Computed values

Compound, Symmetry, System, Functional, Remark, Result
IrAl intermetallic, #221, "randomly distributed Cu_Al substitutional defects, c = 6.1/100 per lattice site, or 12% relative to Al sites only", PBEsol, -, Fermi-level DOS per atom 0.17 states/(eV atom)
reaction Cu(acac)2* → Cu(CH3C(O)CHC(CH2)O)(acac)* + H* on Al-terminated θ-CuAl2(001) precovered with 5.5 C2H5 per nm², -, "1.83 nm² cell, acac: acetylacetonate", harmonic transition-state theory on rev-vdW-DF2, "this method missed its lab check on clean surfaces' barriers; the surface itself rearranges; it may split as it lands; the layer rearranges into a higher form than its reference, and a lower one may exist; may be too fast, as any rise to the separated fragments isn't counted", log10 k_fwd (s⁻¹) at 200 °C -1.4; log10 k_fwd (s⁻¹) at 300 °C 0.4; log10 k_fwd (s⁻¹) at 400 °C 1.6
amorphous Si3N4 with 4.3 NH2 and 4.3 NH per nm², -, "benzenethiol adsorbed, 1.16 nm² cell, gas at 10 Pa", transition-state theory on ωB97M-V//r2SCAN+rVV10, not checked against measurements; one patch of a glass that a learned potential made; the slab has a lower form, "base-10 logarithm of the equilibrium fractional coverage of the intact adsorbate at 250 °C, without reactions -5.7"
an extra H atom in amorphous TaN, -, "in one cell, at the most stable site, with nearby atoms Ta 1.88, Ta 2.06, Ta 2.22 Å away, without zero-point energy", r2SCAN, not checked against measurements; a learned potential made the glass, dissolution energy per atom from gaseous H2 at the most stable site -0.55 eV
amorphous gallium-zinc oxide (1:1 Ga:Zn), -, "O atom (neighbours Ga at 1.82 Å (which has 4 O), Zn at 1.97 Å (3 O), Zn at 1.98 Å (4 O); 2.76 Å from the defect) at interstitial H (charge -1; as H on metal; nearest metals Zn at 1.7 Å, Zn at 1.9 Å, Ga at 2.4 Å, Ga at 3.2 Å and Zn at 3.3 Å)", LAK ΔSCF on r2SCAN geometries, "not checked against measurements; a learned potential made the glass; usually not the lowest form at this charge; without the cell's charged background, about 0.2 eV higher per unit of positive charge", core-electron binding energy shift ΔCEBE of O 1s from the O mean in the defect-free film -0.60 eV
cubic Sc2O3, #206, "defect pair of nitrogen incorporated on the oxygen sublattice and a missing scandium atom (NO–VSc), charge +2, C1 symmetry, atom: the defect's N, with 2 O as neighbours", r2SCAN, -, O–N–O valence angle 114 degrees
the gas-phase reaction SnH2(NHMe2) → SnH2 + HNMe2, -, -, a collision-limit estimate on r2SCAN-D4//PBE0-D3(BJ), not checked against measurements, log10 of the upper-bound first-order rate constant (s⁻¹) in the high-pressure limit at 200 °C 5.3; log10 of the upper-bound first-order rate constant (s⁻¹) in the high-pressure limit at 300 °C 7.4; log10 of the upper-bound first-order rate constant (s⁻¹) in the high-pressure limit at 400 °C 8.9
clean (0001) facet of Ru, -, "reaction C3H8ClSi* + H2O → SiMe3Cl + OH* at a full inhibitor layer of chlorotrimethylsilane (bound by SiMe3Cl → SiC3H8Cl* + ½ H2; 1.9 per nm²), simulation cell cross-section 1.57 nm²", RPBE//r2SCAN+rVV10, r2SCAN+rVV10 missed its lab check on layers' densities and losses; some of the layer's molecules broke further as it was packed; the reference surface relaxed to a lower form; the surface rearranged as it relaxed, "final-state energy with products adsorbed, relative to reactants at infinite separation -0.21 eV; net reaction energy with reactants and products at infinite separation -1.05 eV; reaction energy from the separated reactants to the separated products, with the surface annealed -1.26 eV; reaction energy for desorption of the gaseous product -0.83 eV"
the gas-phase dissociative ionization e⁻ + NiCl2(cod) → NiCl(cod)⁺ + Cl + 2 e⁻, -, "cod: 1,5-cyclooctadiene", ωB97M-V//ωB97X-D3(BJ), not checked against measurements; a ground state's spin is unsure, thermochemical threshold at 0 K 10.11 eV
"dissociative attachment of a free electron to FeH(CO)2 (gas phase, products Fe(CO)2⁻ and H)", -, -, ωB97M-V//ωB97X-D3(BJ), not checked against measurements; a ground state's spin is unsure; spin-contaminated, thermochemical threshold at 0 K 1.61 eV
diamond cubic Si, -, "interstitial hafnium (Hf_i), charge +2, spin 1, about C3v symmetry, nucleus: Si with 4 Si at 2.34 to 2.45 Å and 1 Hf at 2.85 Å, 2.85 Å from the atom with the most spin, mean of 3 alike", PBEsol on HSE06 geometries, the ground state is unsure; the isotropic part lacks core polarization, A_iso(²⁹Si) -3.11 MHz; anisotropic ²⁹Si hyperfine constant b (A∥ = a + 2b) -5.04 MHz
gas-phase dissociative electron attachment e⁻ + SiCpMe → SiMe + Cp⁻, -, -, CCSD(T)//ωB97X-D3(BJ), not checked against measurements, thermochemical threshold at 0 K 1.21 eV